* tetragonal LaPd2As2 (I4/mmm): SCAN calculated electronic band gap 0.0 eV [experiment: band gap = 0 eV (ThCr2Si2 type, collapsed tetragonal, a metal, no gap)]
* trigonal Mg3STe2 (P-3m1), (10-10) biaxial strain, ε = -1%: LDA+SOC (remark: doubtful: the gap is so narrow that the bands may be crossed or inverted) calculated electronic band gap 0.1 eV
* monoclinic Bi2S2Te (Cm): HSE06+D3(BJ) calculated electronic band gap 0.9 eV
* tetragonal Mg2SiS4 (I-42m): HSE06 calculated electronic band gap 4.8 eV
* orthorhombic GeFBr (Pmn2_1): rVV10 calculated electronic band gap 2.7 eV
* tetragonal Sr2HgO3 (I4/mmm): r2SCANh calculated electronic band gap 1.3 eV
* tetragonal TiTa2Mn (P4/mmm): MS1 calculated electronic band gap 0.0 eV
* Ni2Al (I4/mcm), at 8 GPa: HSE06 calculated electronic band gap 0.0 eV